DFT results

## tetragonal BiCu2AgF8 (I-4, #82), Ag_Cu^0 (site 2 of 2), 24-atom host supercell, chemical potentials taken from the elemental phases
SevenNet-l3i5 (machine-learned potential) results
formation energy: 0.88 eV